First-principles data

Na2Li2HfO4 in P-1, #2 / r2SCAN / onset of strong absorption (10 per μm) 4.778 eV / reflectance at 589 nm 8.114 % / refractive index at 589 nm 1.797 / extinction coefficient at 589 nm 0.000 / refractive index at 193 nm 1.981 / extinction coefficient at 193 nm 0.505